First-principles data

shorted thin-film capacitor of wurtzite-structured AlN(0001) with Ni-terminated NiAl(001) as top and bottom electrodes, monodomain film of 8 cation layers, abrupt interfaces, NiAl in the CsCl structure strained to match it, layer 1 at the tail of the polarization vector | r2SCAN+rVV10 (remark: not checked against measurements; the electrode is strained by up to 6.0%) | out-of-plane polar cation–anion displacement δz in cation plane 7: 0.58 Å | out-of-plane polar cation–anion displacement δz in cation plane 8: 0.63 Å
amorphous multicomponent oxide with In, Ga and Zn cations in a mole ratio of 10:1:1, O atom (bonded to 4 In; 3.06 Å from the defect) at an O vacancy holding one H (charge +1; as H on metal; the missing O was bonded to 3 In; nearest metals In at 2.0 Å, In at 2.3 Å, In at 2.4 Å, In at 3.1 Å and In at 3.6 Å) | LAK on r2SCAN geometries (remark: such values missed their lab check; a learned potential made the glass; the sign means little, as η is near 1) | ¹⁷O quadrupole coupling C_Q (eQV_zz/h): -2.48 MHz